First-principles data

1. Rh2IrZn9 [P-1]: r2SCAN meta-GGA Rh 4d orbital occupancy per atom 8.8, normalized first moment of the occupied Rh 4d projected density of states about E<sub>F</sub> -2.28 eV, Ir 5d orbital occupancy per atom 8.6, normalized first moment of the occupied Ir 5d projected density of states about E<sub>F</sub> -2.66 eV, Zn 3d orbital occupancy per atom 10, normalized first moment of the occupied Zn 3d projected density of states about E<sub>F</sub> -7.56 eV
2. La2Pa2Te7 [Imm2]: HSE06 hybrid DFT calculated band gap E<sub>g</sub> 0.00 eV
3. Sc2Mn2Ge2C [C2/m]: r2SCAN meta-GGA average QTAIM atomic volume of Sc 11.0 Å3, average QTAIM atomic volume of Mn 12.5 Å3, average QTAIM atomic volume of Ge 22.6 Å3, average QTAIM atomic volume of C 14.5 Å3
4. HeAs<sub>2</sub>O<sub>3</sub> [Fd-3m]: r²SCAN+rVV10 average QTAIM atomic volume of He 10.1 Å3, average QTAIM atomic volume of As 17.4 Å3, average QTAIM atomic volume of O 14.0 Å3
5. C<sub>7</sub>H<sub>6</sub>ClN<sub>5</sub> [P2<sub>1</sub>/c]: r²SCAN+rVV10 chlorine electric field gradient (V<sub>zz</sub>) 35.8 ×10²¹ V/m², asymmetry parameter of the electric field gradient at Cl 0.10, magnitude of C<sub>Q</sub>(Cl) 70.6 MHz, position of the highest-frequency peak in the chlorine NQR spectrum 35.4 MHz
6. LaIrInGa<sub>4</sub> [P4/mmm]: r2SCAN meta-GGA La 5d orbital occupancy per atom 2.6, normalized first moment of the occupied La 5d projected density of states about E<sub>F</sub> -2.74 eV, La 4f orbital occupancy per atom 0.2, normalized first moment of the occupied La 4f projected density of states about E<sub>F</sub> -1.45 eV, Ir 5d orbital occupancy per atom 8.0, normalized first moment of the occupied Ir 5d projected density of states about E<sub>F</sub> -3.07 eV
7. NbRhGa<sub>2</sub> [P4/mmm]: r2SCAN meta-GGA bulk modulus K 182 GPa
8. WNiB2 [Pnma]: r2SCAN meta-GGA density of states at the Fermi level 0.22 per eV per atom